Calculated properties

According to LDA, PdPtTe2 [C2/m] (remark: doubtful: it includes the strain energy of another functional's geometry) has an alloy formation enthalpy from the P63/mmc parent compounds PdTe and PtTe of -10.68 meV/atom.